Calculated properties

We ran r2SCAN on FeHf₄Si [P4/mcc, no. 124] and found that its Curie temperature (Tc) is 475 K, its mean-field ordering temperature is 705 K, its Curie-Weiss temperature θ_CW is 705 K and its magnon band width is 380 meV. When TbPt2In [P63/mmc] is calculated with r2SCAN, the electric field gradient V_zz at Pt is -14.5 ×10²¹ V/m² and the EFG asymmetry parameter η at the Pt site is 0.00. We ran r2SCAN+rVV10 with HSE06 band edges on Fm-3m BaO(100) on R-3 BiI3(0001) (remark: this method missed its lab check) and found that its ΔE_c (BaO relative to BiI₃) is 3.15 eV. We ran r2SCAN on Sn₃Fe₂Ti₃ [P6̄2m, no. 189] and found that its mean Fe spin moment together with the spin it induces in its surroundings is 1.12 μB. When sulvanite VCu₃S₄ [P4̄3m, no. 215] (on the r2SCAN structure) is calculated with G₀W₀@r2SCAN, the computed E_g^dir is 2.25 eV. We ran DD-RSH-CAM on Sb vacancy in Ba2MgBiSb [Cmc21] (remark: further charges may be stable) and found that its (+3/+2) level relative to the valence band maximum is 0.08 eV, its (+3/+2) level's depth below the conduction band minimum is 1.17 eV, its (+2/+1) level relative to the valence band maximum is 0.62 eV, its (+2/+1) level's depth below the conduction band minimum is 0.63 eV, its (+1/0) level relative to the valence band maximum is 1.23 eV and its (+1/0) level's depth below the conduction band minimum is 0.02 eV. We ran r2SCAN on a complex of an O-site vacancy and a Si dopant on an Al site in θ-aluminum oxide [C2/m, no. 12] and found that its metastable (+2/+1) level relative to the valence band maximum is 1.12 eV and its metastable (-2/-3) level relative to the valence band maximum is 5.35 eV. When Tl3Mn2Cl7 [I4/mmm] is calculated with r2SCAN+SOC, the Mn orbital moment for magnetization along the c axis is 0.005 μB and the Mn orbital moment for magnetization along [110] is 0.005 μB. We ran r2SCAN on Ag₂LaCa₄ [P2₁/m, no. 11] and found that its electric field gradient V_zz at La is -5.30 ×10²¹ V/m², its EFG asymmetry parameter η at the La site is 0.29, its La quadrupolar coupling magnitude is 26.4 MHz and its highest-frequency La NQR line is 5.60 MHz. When NiMn₃Sc₂ [P6₃/mmc, no. 194] is calculated with r2SCAN+SOC, the magnetocrystalline anisotropy coefficient is 0.86 MJ/m³, the MAE is 0.17 meV per magnetic atom, the magnetic anisotropy field H_K is 6.6 T, the dimensionless magnetic hardness (κ) is 3.18 and the theoretical maximum energy product is 21 kJ/m³. We ran r2SCAN on La2CoPdN [P4/mmm] and found that its T_N is 181 K and its minimum spin-wave velocity is 39 km/s. When electrons in BaMg2Sn2 [P4/nmm] is calculated with HSE06+SOC, the Seebeck coefficient α for a doping density of 1e+18/cm³ at 600 K is 3 uV/K, the Seebeck coefficient α for a doping density of 1e+19/cm³ at 600 K is 3 uV/K and the Seebeck coefficient α for a doping density of 1e+20/cm³ at 600 K is 3 uV/K. We ran r2SCAN on a neutral Al-site vacancy in Al₃Fe₄B₂ [P4/mmm, no. 123] (site 4o at 0.16 0.5 0.5, Al-rich) and found that its unrelaxed defect formation energy is 3.23 eV. When Mn₅Cr [Cmmm, no. 65] is calculated with r2SCAN, the Curie-Weiss temperature θ_CW is -2370 K. We ran r2SCAN+U on UHg₂CsI₆ [R3̄, no. 148] and found that its Hg quadrupolar coupling magnitude is 17.9 MHz and its highest-frequency Hg NQR line is 8.95 MHz. We ran r2SCAN+SOC on MnC₆O₂N₆H₈ [C2/m, no. 12] and found that its magnetocrystalline anisotropy coefficient is 0.011 MJ/m³ and its MAE is 0.017 meV per magnetic atom. When a B-on-C antisite in MgB₂C₂ [Cmce, no. 64] (site 8f at 0 0.08 0.77) is calculated with HSE06, the (+1/0) level relative to the valence band maximum is 0.02 eV, the (+1/0) level's depth below the conduction band minimum is 1.87 eV, the (0/-1) level relative to the valence band maximum is 0.45 eV and the (0/-1) level's depth below the conduction band minimum is 1.44 eV. We ran r2SCAN on CuFeY₂C [P4/mmm, no. 123] and found that its Curie-Weiss temperature θ_CW is 163 K. When Cu3NiF6 [P-1] is calculated with HSE06, the largest sphere-integrated Ni moment magnitude is 1.79 μB and the largest sphere-integrated Cu moment magnitude is 0.44 μB. When Pd(111) on AlPO4(10−12) (berlinite structure) is calculated with r2SCAN+rVV10 (remark: this method failed a lab check: a work of adhesion's change between two substrates), the ideal work of separation (W_sep) is 0.75 J/m^2, the work of adhesion (capped at twice the metal surface energy) is 0.75 J/m^2 and the equilibrium contact angle is 127 deg. When Y4C2Sb [Cmcm] is calculated with r2SCAN, the computed energy gap is 0.0 eV. We ran r2SCAN+rVV10 on the TaN (112̄0) (P6̄2m)/tetragonal BaTiO₃ (100) interface and found that its interface dipole (ID) is 0.47 eV. When C16 FeZr₂ is calculated with r2SCAN, the Curie-Weiss temperature θ_CW is 302 K. We ran r2SCAN+SOC on MgHf3Fe8 [R3m] and found that its magnetocrystalline anisotropy coefficient is 0.18 MJ/m³, its MAE is 0.023 meV per magnetic atom, its magnetic anisotropy field H_K is 0.44 T, its dimensionless magnetic hardness (κ) is 0.46 and its theoretical maximum energy product is 200 kJ/m³.